Task: estimate the r2SCAN+rVV10 with HSE06 band edges result for cubic rubidium bromide (100) on top of tetragonal Bi₂OS₂ (001).
Answer: valence band offset E_v(RbBr) − E_v(Bi₂OS₂) -1.40 eV and conduction band offset E_c(RbBr) − E_c(Bi₂OS₂) 3.02 eV

Q: What does r2SCAN+rVV10 with HSE06 band edges give for P63mc PbI2(0001) [4H polytype] on Pnma Sb2Se3(100)?
A: The valence band offset E_v(PbI₂) − E_v(Sb₂Se₃) is -1.07 eV and the conduction band offset E_c(PbI₂) − E_c(Sb₂Se₃) is -0.214 eV.

Task: estimate the r2SCAN+rVV10 with HSE06 band edges result for zircon-type calcium chromate (100) on top of tetragonal tin dioxide (100).
Answer: valence band offset E_v(CaCrO₄) − E_v(SnO₂) -0.286 eV and conduction band offset E_c(CaCrO₄) − E_c(SnO₂) 0.420 eV

Q: What does r2SCAN+rVV10 with HSE06 band edges give for orthorhombic calcium zirconate (001) on top of rhombohedral calcium hexafluoroplatinate (011̄2)?
A: The valence band offset E_v(CaZrO₃) − E_v(CaPtF₆) is 0.889 eV and the conduction band offset E_c(CaZrO₃) − E_c(CaPtF₆) is 1.88 eV.